Cu4TiTe4 (copper titanium telluride) (I-42m) (absolute temperature 300 K) was studied in r²SCAN, where its a-axis lattice thermal conductivity of a single 100 nm grain equals 2.1 W/mK, its lattice thermal conductivity along the b axis within a single 100 nm grain equals 2.1 W/mK and its κ_L ∥ c (within one 100 nm grain) equals 1.8 W/mK.

BaZnTe2O7 (Ama2) (at 600 K) was studied in r²SCAN, where its a-axis lattice thermal conductivity of a single 100 nm grain equals 2.3 W/mK, its lattice thermal conductivity along the b axis within a single 100 nm grain equals 0.83 W/mK and its κ_L ∥ c (within one 100 nm grain) equals 1.7 W/mK.

Al2SnO4 (aluminum tin oxide) (Ama2) (absolute temperature 600 K) was studied in r²SCAN, where its a-axis lattice thermal conductivity of a single 100 nm grain equals 2.1 W/mK, its lattice thermal conductivity along the b axis within a single 100 nm grain equals 2.5 W/mK and its κ_L ∥ c (within one 100 nm grain) equals 2.2 W/mK.

Within r²SCAN, CaMg2F6 (C2/m) (at 300 K) is found to have an a-axis lattice thermal conductivity of a single 100 nm grain of 3.2 W/mK, a lattice thermal conductivity along the b axis within a single 100 nm grain of 5.2 W/mK and a κ_L ∥ c (within one 100 nm grain) of 3.3 W/mK.

Within r²SCAN, ThAg2P2 (P-3m1) (at 300 K) is found to have an a-axis lattice thermal conductivity of a single 100 nm grain of 2.3 W/mK, a lattice thermal conductivity along the b axis within a single 100 nm grain of 2.3 W/mK and a κ_L ∥ c (within one 100 nm grain) of 1.7 W/mK.

Ga2Al4O9 (gallium aluminum oxide) (P-3c1) (absolute temperature 600 K) was studied in r²SCAN, where its a-axis lattice thermal conductivity of a single 100 nm grain equals 5.3 W/mK, its lattice thermal conductivity along the b axis within a single 100 nm grain equals 5.3 W/mK and its κ_L ∥ c (within one 100 nm grain) equals 5.6 W/mK.

Al2SrGeO6 (C2/c) (absolute temperature 600 K) was studied in r²SCAN, where its a-axis lattice thermal conductivity of a single 100 nm grain equals 1.5 W/mK, its lattice thermal conductivity along the b axis within a single 100 nm grain equals 1.3 W/mK and its κ_L ∥ c (within one 100 nm grain) equals 2.1 W/mK.

Ce3CdAlS7 (P63) (at 600 K) was studied in r²SCAN, where its a-axis lattice thermal conductivity of a single 100 nm grain equals 0.64 W/mK, its lattice thermal conductivity along the b axis within a single 100 nm grain equals 0.64 W/mK and its κ_L ∥ c (within one 100 nm grain) equals 0.82 W/mK.

Within r²SCAN, Sc2SeS2 (Immm) (at 600 K) is found to have an a-axis lattice thermal conductivity of a single 100 nm grain of 3.9 W/mK, a lattice thermal conductivity along the b axis within a single 100 nm grain of 3.2 W/mK and a κ_L ∥ c (within one 100 nm grain) of 2.0 W/mK.

Within r²SCAN, CuCoGeS4 (Imma) (at 600 K) is found to have an a-axis lattice thermal conductivity of a single 100 nm grain of 3.5 W/mK, a lattice thermal conductivity along the b axis within a single 100 nm grain of 3.2 W/mK and a κ_L ∥ c (within one 100 nm grain) of 3.3 W/mK.

Ti2Ni2InSb (I-42d) (at 600 K) was studied in r²SCAN, where its a-axis lattice thermal conductivity of a single 100 nm grain equals 4.6 W/mK, its lattice thermal conductivity along the b axis within a single 100 nm grain equals 4.6 W/mK and its κ_L ∥ c (within one 100 nm grain) equals 4.2 W/mK.

NiFeO3 (nickel iron oxide) (R3) (absolute temperature 600 K) was studied in r2SCAN+U, where its a-axis lattice thermal conductivity of a single 100 nm grain equals 4.3 W/mK, its lattice thermal conductivity along the b axis within a single 100 nm grain equals 4.3 W/mK and its κ_L ∥ c (within one 100 nm grain) equals 4.0 W/mK.

Within r²SCAN, lanthanum ytterbium oxide perovskite (absolute temperature 300 K) is found to have an a-axis lattice thermal conductivity of a single 100 nm grain of 2.1 W/mK, a lattice thermal conductivity along the b axis within a single 100 nm grain of 1.9 W/mK and a κ_L ∥ c (within one 100 nm grain) of 2.0 W/mK.

Within r²SCAN, Mg2NbN3 (magnesium niobium nitride) (C2/c) (absolute temperature 600 K) is found to have an a-axis lattice thermal conductivity of a single 100 nm grain of 7.6 W/mK, a lattice thermal conductivity along the b axis within a single 100 nm grain of 4.2 W/mK and a κ_L ∥ c (within one 100 nm grain) of 8.3 W/mK.

Zn2TeSe (R3m) (at 600 K) was studied in r2SCAN+rVV10, where its a-axis lattice thermal conductivity of a single 100 nm grain equals 3.4 W/mK, its lattice thermal conductivity along the b axis within a single 100 nm grain equals 3.4 W/mK and its κ_L ∥ c (within one 100 nm grain) equals 3.0 W/mK.

SrCdOS (P63mc) (at 300 K) was studied in r²SCAN, where its a-axis lattice thermal conductivity of a single 100 nm grain equals 3.7 W/mK, its lattice thermal conductivity along the b axis within a single 100 nm grain equals 3.7 W/mK and its κ_L ∥ c (within one 100 nm grain) equals 2.3 W/mK.